Calculated properties

formula; system; method; remark; result
cleavage of the BBr–O bond in gas-phase BOBr; -; PBE0-D3(BJ)//ωB97X-D3(BJ); not checked against measurements; bond dissociation energy at 0 K 8.33 eV
β-silicon nitride; O at an interstitial site complexed with P substituting for Si, defect charge -1, Cs point symmetry; r2SCAN; -; "bond length O-P (at the defect) 1.489 Å; net spin moment 0 μB"
surface dissociation step TiNF3* + * → TiNF2* + F* on N/Ti-terminated TiN(100); -; harmonic transition-state theory on r²SCAN+rVV10//rev-vdW-DF2; the same calculation in rev-vdW-DF2 missed its lab check on barriers; "log10 of the forward rate constant in s⁻¹ (200 °C) -3.3; log10 of the forward rate constant in s⁻¹ (300 °C) -0.4; log10 of the forward rate constant in s⁻¹ (400 °C) 1.6; log10 of the backward rate constant in s⁻¹ (300 °C, per site at unit coverages) 5.2"
hcp Ru(0001) / 4 atomic planes of hcp Re(0001) / hcp Ru(0001) junction; lowest layer listed first, strain within 1.3%, close-packed rows parallel; LAK + Landauer transport; "the same calculation in r2SCAN missed its lab check on sharp joins of pure metals; an idealized interface"; "specific resistance 0.613 fΩ m²; mean electron reflection probability 50.4 %; Landauer conductance per area 0.8222 ×10¹⁵ S/m²"